monoclinic Hf4SnS10 (space group C2/m), 2D form, 2L by r2SCAN+D3(BJ) => E_vac − E_VBM 6.80 eV